Simulation summary

ZnHfN2(110) slab [Pna21] / r²SCAN / surface energy: 1.68 J/m²
RaCa2O3 [P-3m1] / HSE / computed band gap: 3.66 eV
hcp Hf [P63/mmc], (11-22) surface / r²SCAN / work function: 3.67 eV [measured: Hf (P63/mmc): work function = 3.53 eV (Richardson plot, bulk metal, thermionic emission)]
ZrMo7S16 [Cm] / r2SCAN+D4 / shear modulus: 35 GPa / Young's modulus: 87 GPa
TmYO2(O2) [Cm] / HSE (remark: 4f levels left out) / computed least direct gap: 6.05 eV / computed band gap with spin-orbit coupling: 5.87 eV
FeNb2O6 [Pbcn] / HSE / computed least direct gap: 2.00 eV [measured: optical gap = 2.08 eV (columbite, Fe2+ to Nb5+ charge-transfer transition)]
antiperovskite Mn3InN [Pm-3m] / r²SCAN / volume: 13.8 Å³ per atom
Zr3RhS [Cmcm] / r²SCAN / volume: 19.6 Å³ per atom